Calculations on Cl substituting for Al at the coincidence interface of Al3Sc(111) with Si-terminated 3C-SiC(111) (one solute atom per 1.16 nm², matched at 4:13 surface cells, rotated by 13.9°, SiC strained by 4.1% and 4.1%) with DFT (r2SCAN) (remark: not checked against measurements; an idealized interface, with no sites tried inside the SiC; the conductor would break within itself first; includes a transfer of charge that parted faces wouldn't have) yield a segregation energy at the SiC fracture surface relative to substitutional solute in bulk Al₃Sc (negative if favourable) of -3.64 eV.
Calculations on Al-site Cu at the commensurate Al₃Sc(111)/TaN(0001) heterointerface, with TaN in the WC structure type and Ta-terminated (one solute atom per 0.87 nm², matched at 1:4 surface cells, rotated by 0°, TaN strained by -1.6% and -1.6%) with DFT (r2SCAN) (remark: not checked against measurements; an idealized interface, with no sites tried inside the TaN; the host has moments that may be an artifact; the conductor would break within itself first) yield an E_seg^FS, substitutional solute from bulk Al₃Sc to the Al₃Sc fracture surface (negative = bound) of 0.47 eV.
Calculations on an atom of silicon replacing aluminum at the coincidence interface joining the (111) face of Al₃Sc to the (0001) face of titanium (one solute atom per 0.87 nm², matched at 1:4 surface cells, rotated by 0°, Ti strained by -1.6% and -1.6%) with DFT (r2SCAN) (remark: not checked against measurements; an idealized interface, with no sites tried inside the Ti; a lower structure may exist; a lower, rearranged form isn't counted; the conductor would break within itself first) yield an E_seg^FS, substitutional solute from bulk Al₃Sc to the Al₃Sc fracture surface (negative = bound) of -0.55 eV.
Calculations on an atom of chlorine replacing scandium at the coincidence interface joining the (111) face of Al₃Sc to the (0001) face of ruthenium (one solute atom per 0.87 nm², matched at 3:13 surface cells, rotated by 16.1°, Ru strained by 2.7% and 2.7%) with DFT (r2SCAN) (remark: not checked against measurements; an idealized interface, with no sites tried inside the Ru; the conductor would break within itself first) yield an E_seg^FS, substitutional solute from bulk Al₃Sc to the Al₃Sc fracture surface (negative = bound) of -3.28 eV.